Calculated properties

Compound & Symmetry & Method & Computed bandgap [eV] \\
\hline
GaCl2F & Pnna & r²SCAN+rVV10 & 4.39 \\